First-principles data

Calculations on rhombohedral Ti2SiN (R-3m, No. 166) with GGA-PBEsol yield an elastic constant C13 of 124.0 GPa, an elastic constant C33 of 346.4 GPa, an elastic constant C44 of 31.39 GPa, a Poisson's ratio (Hill average) of 0.371, a longitudinal speed of sound in a polycrystal of 7.364 km/s and a transverse speed of sound in a polycrystal of 3.340 km/s.

Calculations on cubic Pt-Cu-Zn compound Pt2CuZn (Fm-3m, No. 225) with GGA-PBEsol yield an energy of formation of -0.36 eV/atom.

With HSE, we obtain for orthorhombic Ti2NbNi3Cu3Al3 (Imm2, No. 44) (pressure: 15 GPa) a volume of 12.2 Å³/atom.

Calculations on cubic zirconium sulfide ZrS2 (Fd-3m, No. 227) with GFN1-xTB (tight binding) yield a theoretical smallest direct gap of 0.804 eV.